1. triclinic Li2Ga22Ge3 [P1], far pair: DFT (PBEsol) (remark: doubtful: the cells may differ in a second way, such as a distortion that only some of them made, so their differences needn't come from the stated change) interaction energy of the pair (negative for attraction) -0.355 eV